1. β-gallium oxide in C2/m, ($\mathrm{Li_{Ga}}$ + $\mathrm{Zn_{Ga}}$) complex, charge 0, spin 1/2, on the Ga site with 4 O at a mean 1.84 Å and the Ga site with 4 O at a mean 1.84 Å, about C1 symmetry, nucleus: Ga with 4 O at 1.83 to 1.86 Å, 3.2 Å from the atom with the most spin: r2SCAN on HSE06 geometries (remark: the isotropic part lacks core polarization; in a test radical the isotropic part was over 25% off the all-electron value) isotropic ⁶⁹Ga hyperfine coupling a -47.5 MHz, axial ⁶⁹Ga hyperfine coupling b (A∥ = a + 2b) 0.86 MHz